{"compound": "GdCuZn2Cr8S16", "space_group": "R3m", "method": "DFT-r2SCAN", "largest atomic moment [μB]": 6.98, "magnetisation [T]": 0.00, "lead of parallel spins over the best other order [meV per magnetic atom]": -1}
{"compound": "Fe2SeS2", "space_group": "P-1", "method": "r²SCAN+rVV10", "remark": "the magnetic order is undecided", "largest atomic moment [μB]": 3.26, "magnetisation [T]": 0.07, "size of the spin polarisation at Fermi level [%]": 38, "lead of parallel spins over the best other order [meV per magnetic atom]": -254}
{"compound": "CuNi3O4", "space_group": "C2/m", "method": "r²SCAN+U", "largest atomic moment [μB]": 1.66, "magnetisation [T]": 0.00, "lead of parallel spins over the best other order [meV per magnetic atom]": -52}
{"compound": "Cu2FeGaS4", "space_group": "P2221", "method": "DFT-r2SCAN", "largest atomic moment [μB]": 3.41, "magnetisation [T]": 0.00, "lead of parallel spins over the best other order [meV per magnetic atom]": -257}
{"compound": "CoPd17Si9", "space_group": "Amm2", "method": "DFT-r2SCAN", "remark": "the magnetic order is undecided", "largest atomic moment [μB]": 1.94, "magnetisation [T]": 0.06, "size of the spin polarisation at Fermi level [%]": 4, "lead of parallel spins over the best other order [meV per magnetic atom]": 1}
{"compound": "NaRuO3", "space_group": "Pnma", "method": "DFT-r2SCAN", "largest atomic moment [μB]": 1.29, "magnetisation [T]": 0.00, "lead of parallel spins over the best other order [meV per magnetic atom]": -152}
{"compound": "Mn2IrO6", "space_group": "P-421m", "method": "r²SCAN+U", "remark": "the magnetic order is undecided", "largest atomic moment [μB]": 2.58, "magnetisation [T]": 0.01, "size of the spin polarisation at Fermi level [%]": 1, "lead of parallel spins over the best other order [meV per magnetic atom]": -14}
{"compound": "VCr3Ni3", "space_group": "Amm2", "method": "DFT-r2SCAN", "remark": "the magnetic order is undecided", "largest atomic moment [μB]": 2.50, "magnetisation [T]": 0.09, "size of the spin polarisation at Fermi level [%]": 5}